Calculated properties

CsCaScF6 (Imma); r²SCAN shifted to the HSE06 gap; refractive index extrapolated to infinite wavelength: 1.43; high-frequency dielectric constant ε$_∞$: 2.05; refractive index n (λ = 589 nm): 1.44; static electronic birefringence: 0.011; Δn at 589 nm: 0.012; constringence: 82
(NH$_4$)$_2$Se$_2$ (#38); r²SCAN+rVV10 shifted to the HSE06 gap; refractive index extrapolated to infinite wavelength: 1.97; high-frequency dielectric constant ε$_∞$: 3.87; refractive index n (λ = 589 nm): 2.09; static electronic birefringence: 0.520; Δn at 589 nm: 0.641; threshold energy for direct absorption of 1 per micrometer: 2.41 eV
CsLaSiO$_4$ (#11); r²SCAN shifted to the HSE06 gap; refractive index extrapolated to infinite wavelength: 1.71; high-frequency dielectric constant ε$_∞$: 2.92; refractive index n (λ = 589 nm): 1.73; static electronic birefringence: 0.041; Δn at 589 nm: 0.044; constringence: 52
SrCaCu$_2$F$_8$ (#82); r²SCAN shifted to the HSE06 gap; refractive index extrapolated to infinite wavelength: 1.47; high-frequency dielectric constant ε$_∞$: 2.17; refractive index n (λ = 589 nm): 1.48; static electronic birefringence: 0.042; Δn at 589 nm: 0.045; constringence: 80
K2NiF4-type Rb2ZnF4 (I4/mmm); r²SCAN shifted to the HSE06 gap; refractive index extrapolated to infinite wavelength: 1.47; high-frequency dielectric constant ε$_∞$: 2.17; refractive index n (λ = 589 nm): 1.48; static electronic birefringence: 0.001; Δn at 589 nm: 0.001; constringence: 96
K$_2$CaHgCl$_6$ (#146); r²SCAN+rVV10 shifted to the HSE06 gap; refractive index extrapolated to infinite wavelength: 1.72; high-frequency dielectric constant ε$_∞$: 2.97; refractive index n (λ = 589 nm): 1.76; static electronic birefringence: 0.017; Δn at 589 nm: 0.017; constringence: 31
LiCaAl$_3$N$_4$ (#88); r²SCAN shifted to the HSE06 gap; refractive index extrapolated to infinite wavelength: 2.08; high-frequency dielectric constant ε$_∞$: 4.31; refractive index n (λ = 589 nm): 2.13; static electronic birefringence: 0.045; Δn at 589 nm: 0.054; constringence: 29
Li4MnNb2WO12 (P1); r²SCAN+U shifted to the HSE06 gap; refractive index extrapolated to infinite wavelength: 2.32; high-frequency dielectric constant ε$_∞$: 5.36; refractive index n (λ = 589 nm): 2.43; static electronic birefringence: 0.055; Δn at 589 nm: 0.070; constringence: 15
BaUMoO$_6$ (#15); r²SCAN+U shifted to the HSE06 gap; refractive index extrapolated to infinite wavelength: 2.11; high-frequency dielectric constant ε$_∞$: 4.44; refractive index n (λ = 589 nm): 2.27; static electronic birefringence: 0.275; Δn at 589 nm: 0.468; threshold energy for direct absorption of 1 per micrometer: 2.01 eV
NaHg2AlF8 (C2/m); r²SCAN shifted to the HSE06 gap; refractive index extrapolated to infinite wavelength: 1.54; high-frequency dielectric constant ε$_∞$: 2.37; refractive index n (λ = 589 nm): 1.56; static electronic birefringence: 0.048; Δn at 589 nm: 0.051; constringence: 46
WMo$_2$Te$_6$ (#187); r²SCAN shifted to the HSE06 gap + SOC; refractive index extrapolated to infinite wavelength: 3.77; high-frequency dielectric constant ε$_∞$: 14.2; refractive index n (λ = 589 nm): 4.56; static electronic birefringence: 0.855; Δn at 589 nm: 1.189; threshold energy for direct absorption of 1 per micrometer: 1.22 eV
Cs$_4$OAt$_2$ (#139); r²SCAN+rVV10 shifted to the HSE06 gap; refractive index extrapolated to infinite wavelength: 1.79; high-frequency dielectric constant ε$_∞$: 3.20; refractive index n (λ = 589 nm): 1.84; static electronic birefringence: 0.052; Δn at 589 nm: 0.088; threshold energy for direct absorption of 1 per micrometer: 3.41 eV